Simulation summary

Calculations on the (11-20) surface of Rb3Se2S in P-62m with r²SCAN (remark: may be polar) yield a surface energy per unit area of 0.32 J m⁻².
With HSE06, we obtain for MgZn4Se5 in I-4 a theoretical minimum vertical gap between the valence and conduction bands of 2.71 eV.
Calculations on Rh3Cu2Sb in #189 with r²SCAN yield a volume of 14.1 Å³ per atom.
Calculations on a BiMoO4(11-1) slab in #2 with r²SCAN yield a surface energy per unit area of 0.33 J m⁻².
With r²SCAN, we obtain for melilite-type Y2Be2GeO7 a crystal density of 4.83 g/cc, a formation energy with respect to competing phases of -20 meV/atom and an E_coh of 6.43 eV per atom.
Calculations on calcite-type indium borate with AMSET (on r²SCAN's bands) yield an electron mobility in the photodiode of 43.9 cm²/Vs and a photodiode hole mobility μh of 4.5 cm²/Vs.
With r²SCAN+rVV10, we obtain for a MgCd2Te3(010) slab in #9 a surface energy per unit area of 0.40 J m⁻².
Calculations on Na5P3O10·6H2O in P-1 with r²SCAN yield an electronic dielectric constant of 2.17.
Calculations on a perovskite barium zirconium sulfide(010) slab in #62 with r²SCAN+rVV10 (remark: may be polar) yield a surface energy per unit area of 0.75 J m⁻².
Calculations on α-Ga4GeO8 (temperature: 300, grain: 20) with PBEsol yield a maximum directional κ_lat at room temperature from the phonon BTE with PBEsol force constants of 20.91 W/m-K, an average lattice thermal conductivity of the isotopically pure crystal at room temperature (BTE, PBEsol) of 14.07 W/m-K, a τ_4ph⁻¹/τ_tot⁻¹ of heat-carrying modes (300 K, BTE, PBEsol) of 5.1 %, a MFP above which phonons contribute half of κL at room temperature from the Boltzmann transport equation with PBEsol of 54.4 nm, a lattice thermal conductivity along the a axis at room temperature from the Boltzmann transport equation with the PBEsol functional of 8.74 W/m-K and a κph,b (300 K, PBEsol BTE) of 20.91 W/m-K.
With r²SCAN, we obtain for cubic gallium arsenide a crystal density of 5.28 g/cc, a formation energy with respect to competing phases of -454 meV/atom and an E_coh of 3.31 eV per atom. Experiment gives it a density of 5.3161 g/cm³ (298 K, given as specific gravity) and a cohesive energy of 3.17 eV per atom (enthalpy of atomisation).
With r²SCAN, we obtain for Mg2HgS3 in #36 (temperature: 300) a c-axis lattice thermal conductivity at room temperature from the Boltzmann transport equation with r2SCAN of 3.11 W/m-K.